compound	symmetry	system	theory	remark	result
the reaction CNH2* → NH2* + C* on Al/Ru-terminated RuAl(110)	-	-	rev-vdW-DF2	-	C-N bond length in the transition state (breaking bond) 2.07 Å; imaginary frequency of the transition state (magnitude, rigid slab) 347 cm-1; net Bader charge of the adsorbate at the transition state -1.10 e; ZPE difference between transition state and initial state -0.07 eV
4H-SiC	-	Ti_Si-V_Si, in its lowest form at each charge	HSE06	not checked against measurements	V_rel (q = -3, EF = VBM) 8.5 Å^3; relaxation volume in charge state -3 with the Fermi level at the conduction band minimum 7.4 Å^3; dE_f/dε_∥ ((001) biaxial strain, tension positive, charge state -3, EF = E_VBM) -230 meV/%; strain sensitivity of the defect formation energy under [100] uniaxial tensile stress, signed minimum over orientations (q = -3, Fermi level at VBM) -113 meV/%; strain coefficient of the formation energy (tension positive) for uniaxial loading along [100] with free lateral relaxation, most positive over orientations, charge -3, Fermi level at EV -73 meV/%
α-GaN	-	Fe_Ga-Sc_Ga, charge 0, spin 5/2, about C1 symmetry, nucleus: Sc with 4 N at 2.05 to 2.07 Å, part of the defect, 3.21 Å from the atom with the most spin	HSE06	transition-metal guests' couplings missed their lab check	weakest principal component of the scandium-45 hyperfine interaction 2.76 MHz; intermediate-magnitude principal value of the ⁴⁵Sc hyperfine tensor 4.07 MHz; principal ⁴⁵Sc hyperfine coupling constant (largest in magnitude) 4.59 MHz; ⁴⁵Sc contact hyperfine coupling due to core spin polarization -0.53 MHz
homogeneous gas-phase protolytic reaction between TaCl5 and CH3SH producing Ta(CH3S)Cl4 and HCl	-	-	transition-state theory with Eckart tunneling on r²SCAN-D4//ωB97X-D3(BJ)	the same calculation in ωB97M-V missed its lab check on rates	log₁₀ of the second-order rate constant (cm³ molecule⁻¹ s⁻¹) in the infinite-pressure limit at 100 °C -16.0; log₁₀ of the second-order rate constant (cm³ molecule⁻¹ s⁻¹) in the infinite-pressure limit at 200 °C -15.7; log₁₀ of the second-order rate constant (cm³ molecule⁻¹ s⁻¹) in the infinite-pressure limit at 300 °C -15.4; log₁₀ of the second-order rate constant (cm³ molecule⁻¹ s⁻¹) in the infinite-pressure limit at 400 °C -15.1
bulk CdTe (F-43m) in which 6.25% of the cadmium sites are occupied by lithium (impurity density 9.0×10²⁰ cm⁻³)	-	periodic array of neutral dopants, at the undoped r2SCAN+rVV10 lattice, no spin-orbit coupling	TASK on r²SCAN geometries	not checked against measurements	ratio of doped to pristine band group velocity at the Fermi level, with supercell folding corrected for 0.94; band-unfolding weight on the Fermi surface 96 %; lithium admixture in the band at the Fermi energy 0.4 %; band weight on replaced host atom (undoped, at FS) 1.1 %
hydroxylated α-cristobalite SiO2(101) (single silanols, 4.9 OH/nm²)	-	band of the O-H stretch of OH bonded to In (one mode per cell) at the reacting site after the step In-O-H* + HfCl4 → In-O-HfCl3* + HCl (earlier: InMe3 binds at O-H and loses Me as CH4, then H2O replaces the grafted group's Me with OH, releasing CH4 (twice)), 1.6 nm² cell	r²SCAN+rVV10	such values missed their lab check in r2SCAN+rVV10; the product may have lower forms	harmonic vibrational wavenumber ν̃ 3819 cm-1; anharmonic wavenumber estimated from a Morse potential 3634 cm-1; harmonic band position after H → D exchange 2781 cm-1
isolated S adatom on Os(0001)	-	-	transition-state theory on PBEsol with r²SCAN+rVV10's prefactor	the same calculation in r2SCAN+rVV10 missed its lab check on barriers	Γ_hop per path in the easiest direction at 25 °C 300 s⁻¹; Γ_hop per path in the easiest direction at 100 °C 37000 s⁻¹; Γ_hop per path in the easiest direction at 250 °C 8.6e+06 s⁻¹; Γ_hop per path in the easiest direction at 400 °C 1.8e+08 s⁻¹
*HCHO → *HCO + *H on PF3*-precovered Mo(110), 3.6 PF3* nm⁻²	-	1.12 nm² cell	r²SCAN+rVV10//rev-vdW-DF2	the same calculation in rev-vdW-DF2 missed its lab check on clean surfaces' barriers; any barrier to entering the layer is left out	transition-state energy referenced to the vapor-phase reactant -2.22 eV
zinc-blende GaAs	-	As_Ga-Te_As, charge 0, spin 1/2, about C3v symmetry, nucleus: Ga with 4 As at 2.45 to 2.46 Å, 3.18 Å from the atom with the most spin, mean of 3 alike	r²SCAN on HSE06 geometries	-	net unpaired spin inside the atomic Voronoi polyhedron 0.009 electrons
baddeleyite (ZrO2)	-	Ti_Zr-F_i, in its lowest form at each charge	HSE06	not checked against measurements	transition level ε(1-/2-) measured from the VBM 3.92 eV; pressure coefficient of the (-1/-2) transition level relative to the valence band maximum 17 meV/GPa; pressure coefficient of the (-1/-2) transition level relative to the conduction band, as depth below the CBM -21 meV/GPa
cyclo[CH(SiCl3)CHCHCHCH]* → cyclo[CH(SiCl2)CHCHCHCH]* + Cl* on the Si-terminated HfSi(210) surface (b < c < a setting)	-	-	optB88-vdW//rev-vdW-DF2	not checked against measurements	reaction energy relative to isolated adsorbed species, without coadsorbate interactions -2.08 eV
bare Ru(0001)	-	band of the C-H stretch of CH3 bonded to Ru and Si (the lower in wavenumber of 2 such; 2 modes per cell) at the reacting site before the step SiMe3* → SiMe2* + Me* (earlier: SiMe3(NMe2) dissociates at its bond to NMe2), 1.0 nm² cell	PBEsol	not checked against measurements	IR intensity per cell from the dynamic dipole normal to the surface 0.4 km/mol
CH adsorbed on N-precovered (11.8 nm⁻²) Si-terminated Mo3Si(110)	-	1.35 nm² cell	rev-vdW-DF2	this method missed its lab check on clean surfaces; the surface itself rearranges; the layer rearranges into a higher form than its reference, and a lower one may exist; the layer has a lower arrangement that the search missed; may include a further rebuilding of the surface	formation energy relative to CH4(g) and H2(g) 0.79 eV; ΔΔE_ads vs. clean surface (positive = weaker binding) -0.50 eV
beta-Ga2O3	-	Nb_Ga center, charge +1, spin 1/2, on the Ga site with 6 O at a mean 2.00 Å, about Cs symmetry, nucleus: Ga with 4 O at 1.82 to 1.90 Å, 3.38 Å from the atom with the most spin	r²SCAN on HSE06 geometries	the isotropic part lacks core polarization; in a test radical the isotropic part was over 25% off the all-electron value	gallium-69 contact hyperfine constant 9.89 MHz; dipolar hyperfine coupling T(⁶⁹Ga) (A∥ = A_iso + 2T) 0.54 MHz
gas-phase ligand-exchange reaction GaH2F + SiH4 → GaH3 + SiH3F	-	-	transition-state theory with Eckart tunneling on PBE0-D3(BJ)//ωB97X-D3(BJ)	not checked against measurements	log₁₀ of the second-order rate constant (cm³ molecule⁻¹ s⁻¹) in the infinite-pressure limit at 100 °C -15.7; log₁₀ of the second-order rate constant (cm³ molecule⁻¹ s⁻¹) in the infinite-pressure limit at 200 °C -15.1; log₁₀ of the second-order rate constant (cm³ molecule⁻¹ s⁻¹) in the infinite-pressure limit at 300 °C -14.6; log₁₀ of the second-order rate constant (cm³ molecule⁻¹ s⁻¹) in the infinite-pressure limit at 400 °C -14.3
polar orthorhombic (Pca21) HfO2 with Sr on 3.12% of the cation sites and Nb on 6.25% of the cation sites	-	stress-free, one quasi-random Hf29Nb2SrO64 cell, lowest unconstrained path found for polarization reversal in 32 formula units	LDA	not checked against measurements	ferroelectric switching barrier 56.1 meV per formula unit
Si0.5Ge0.5(100) dimer row with OH on Si and H on Ge in every dimer, alternating side to side	-	band of the Ge-H stretch of GeH bonded to Ge and two Si (one mode per cell) at the reacting site after the step O-H* + Hf(NMe2)4 → O-Hf(NMe2)3* + HNMe2, 1.2 nm² cell	PBEsol	one random arrangement of the alloy; the product may have lower forms	bond length averaged over the stretching bonds 1.557 Å
cubic Al	Fm-3m	pair of substitutional Mn and Ti atoms on the Al sublattice, 108-site supercell	RPBE on rescaled r²SCAN geometries	the same calculation in r2SCAN missed its lab check on indium's pairs in Cu and Ag; may not be converged with the k-mesh	binding energy Eb in the most energetically favorable arrangement identified (positive values indicate attraction) 0.049 eV
free-standing (101) slab of polar orthorhombic (Pca21) Hf0.5Zr0.5O2 with 8 cation layers	-	polar axis c, Hf and Zr in alternate planes, with 3 × (O added as a peroxide) on each face per 37 Å² cell	r²SCAN+rVV10	not checked against measurements; rough	triplet energy relative to the singlet 3.3 eV
Pca2_1 ZrO2(001) ferroelectric capacitor with RhAl(110) top and bottom electrodes in short circuit	-	8 cation planes thick, CsCl-type RhAl strained to fit the film, abrupt single-domain model, polarization counted from cubic fluorite	r²SCAN+rVV10	not checked against measurements	normal component of the electric field within the film (negative if directed against the polarisation) 3.0 MV/cm
monoclinic HfO2	P21/c	Y on Hf's site next to interstitial H, charge +1, spin 1/2, about C1 symmetry, nucleus: Hf with 7 O at 2.04 to 2.23 Å, 2.14 Å from the atom with the most spin	r²SCAN on HSE06 geometries	-	net unpaired spin inside the atomic Voronoi polyhedron -0.015 electrons
R3m InGaZnO4 with 11.1% of the In atoms replaced by Mn (1.4×10²¹ cm⁻³)	-	crystal with Ga and Zn in separate layers, periodic array of neutral dopants, at the undoped r2SCAN lattice	r2SCAN	not checked against measurements	⟨Δa/a⟩ expected on full cell relaxation -0.277 %; fractional change in the c lattice constant if the supercell were relaxed -0.101 %; basal-plane strain upon cell relaxation -0.365 %; fractional lattice constant change divided by dopant number density -2.03 Å^3; theoretical bandgap shift caused solely by the dopants' lattice strain 0.028 eV
oxidation of the Ge–Ge bond in the germanium cluster model Ge(OH)F2–GeH3 by peracetic acid in aqueous solution	-	3 further explicit waters, etchant at 1 mol/L, an alternative to the lowest path found, multistep oxidation	LC-ωPBE-D3(BJ)/SMD//B3LYP-D4	this method missed its lab check; ωB97M-V's barriers for Ge and SiGe are far above those from measured etch rates	activation free energy at 25 °C (largest rise from the reactants or any earlier minimum) 123.0 kJ/mol
trigonal Te	-	N_i center	DD-RSH-CAM	an unsure finite-size correction; a lower state may be missing; this method missed its lab check on levels	ZPL (e⁻ capture at q = 0) 0.23 eV
the gas-phase protolysis SiF4 + (CH3)3CNH2 → SiF3NHC(CH3)3 + HF	-	-	ωB97X-D3(BJ)	-	new Si–N bond length in the first product 1.67 Å; Mayer bond order (MBO) of the newly formed Si–N bond in the first product 1.27; q_Hirshfeld(Si) in product 1 0.58 e; new H–F bond length in the second product 0.93 Å; second-product Mayer bond order for the newly created H–F bond 0.97
amorphous mixed oxide of indium, gallium and zinc in the atomic proportions 1:3:2	-	O atom (bonded to 2 In and 1 Ga; 3.34 Å from the defect) at an O vacancy (charge 0; the missing O was bonded to 3 Ga; nearest metals Ga at 1.6 Å, Ga at 2.5 Å, Zn at 2.6 Å, Ga at 2.6 Å and Ga at 3.3 Å)	LAK on r²SCAN geometries	such values missed their lab check; a learned potential made the glass	¹⁷O quadrupolar coupling constant C_Q 5.84 MHz
gaseous MnCp(CO)(CNMe)⁻	-	doublet, anion of: carbonyl(cyclopentadienyl)(methyl isocyanide)manganese	ωB97M-V//ωB97X-D3(BJ)	the quartet is spin-contaminated, so the true gap may differ much; spin-contaminated	relative electronic energy of the quartet state (doublet = 0) 0.68 eV
rutile GeO2	P42/mnm	As on Ge's site next to F on O's site, charge +1, spin 1/2, about Cs symmetry, nucleus: Ge with 6 O at 1.84 to 1.93 Å, 2.84 Å from the atom with the most spin	r²SCAN on HSE06 geometries	this charge is never the stable one	⁷³Ge quadrupolar coupling constant 19.2 MHz; net unpaired spin inside the atomic Voronoi polyhedron 0.006 electrons
amorphous indium gallium oxide with an atomic In:Ga ratio of 1:1	-	9 non-hydroxyl O atoms (those within 4 Å of the defect) at interstitial H (charge -1; as a hydroxyl; nearest metals Ga at 2.4 Å, In at 2.5 Å, In at 2.6 Å, Ga at 3.1 Å and In at 3.2 Å)	r2SCAN	not checked against measurements; a learned potential made the glass; metals trap two of the electrons, and in HSE06 such forms are almost never as stable as charge +1; includes a lasting rearrangement of the glass; without the cell's charged background, about 0.2 eV higher per unit of positive charge	mean O 1s ΔBE (initial state, same atoms, defective minus defect-free) -0.23 eV
bixbyite In2O3	Ia-3	interstitial H next to interstitial O, net spin 1 μB at charge +2 and 0 μB at charge +1, in a metastable form at charge +2	r2SCAN	the pair isn't bound at some charges; one charge would lose its carrier to a band; the host also self-traps holes; from an extrapolated curve; such barriers missed their lab check, and real ones can be far lower	classical activation energy for hole capture at charge +1, from the CC diagram 0.45 eV; nonradiative hole capture barrier in the Marcus approximation, charge state +1 before capture 0.46 eV
substitutional sulfur defect (S_C) near the SiO2-on-SiC interface (4H polytype, (11-20) plane)	-	2.2 Å into the 4H-SiC from interface 1	HSE06	one site in one model; this method missed its lab check	(+1/0) charge transition level above the VBM of 4H-SiC 1.45 eV
diamond-cubic Ge	Fd-3m	Bi on Ge's site next to P on Ge's site, net spin 0 μB at charge +2 and 1 μB at charge +1	r2SCAN	one charge is never the lowest (negative U); the pair isn't bound at some charges; such barriers missed their lab check, and real ones can be far lower	classical activation energy for hole capture at charge +1, from the CC diagram 0.00 eV